Simulation summary

ordered Cs0.5Na0.5MgSb0.25As0.75 (#107), -3.6% biaxial strain in the (001) plane; rMGGAC; theoretical smallest direct gap: 1.902 eV
Ti2N2O (#139), on the lattice of Zr2N2O; CAM-B3LYP; theoretical smallest direct gap: 5.005 eV